r2SCAN run on hexagonal Ga1 Zn5 (P-62m) finished: mean Bader basin volume (Zn) = 15.1 Å³, mean Bader basin volume (Ga) = 16.9 Å³
r2SCAN+rVV10 run on ZnSnSbP (Cc) finished: mean Bader basin volume (Zn) = 16.5 Å³, mean Bader basin volume (Sn) = 25.7 Å³, mean Bader basin volume (Sb) = 35.7 Å³, mean Bader basin volume (P) = 27.3 Å³
r2SCAN+rVV10 run on BaAgScSe3 (Pnma) finished: mean Bader basin volume (Ag) = 19.1 Å³, mean Bader basin volume (Ba) = 26.5 Å³, mean Bader basin volume (Sc) = 11.0 Å³, mean Bader basin volume (Se) = 32.0 Å³
r2SCAN+rVV10 run on orthorhombic Br1 I2 Ru1 (Ama2) finished: mean Bader basin volume (Ru) = 15.4 Å³, mean Bader basin volume (I) = 38.2 Å³, mean Bader basin volume (Br) = 32.2 Å³
r2SCAN run on orthorhombic Al12 Cr1 Fe1 (Amm2) finished: mean Bader basin volume (Cr) = 24.4 Å³, mean Bader basin volume (Fe) = 30.9 Å³, mean Bader basin volume (Al) = 13.0 Å³
r2SCAN run on orthorhombic As1 Pd1 Sc1 (Pnma) finished: mean Bader basin volume (Sc) = 11.0 Å³, mean Bader basin volume (Pd) = 18.7 Å³, mean Bader basin volume (As) = 21.5 Å³
r2SCAN+rVV10 run on Rb2AgBrCl3 (Amm2) finished: mean Bader basin volume (Rb) = 27.2 Å³, mean Bader basin volume (Ag) = 22.9 Å³, mean Bader basin volume (Br) = 39.2 Å³, mean Bader basin volume (Cl) = 33.1 Å³
r2SCAN+U run on perovskite FeTiO3 (Pnma) finished: mean Bader basin volume (Fe) = 9.6 Å³, mean Bader basin volume (Ti) = 6.7 Å³, mean Bader basin volume (O) = 11.5 Å³